With HISS, we obtain for V_O defect in the interface region of a-HfO2 on a-InGaZn4O7 (site with 1 Ga and 2 Zn neighbors in amorphous InGaZn4O7, 4.0 Å away from interface 2) (remark: one site in one model; the glass itself may hold the carrier; includes a wider rearrangement of the stack; not converged with the cell's size; a lower structure may be missing; the same calculation in HSE06 missed its lab check) a transition level above valence band of amorphous InGaZn4O7 (+2/0) of 3.30 eV.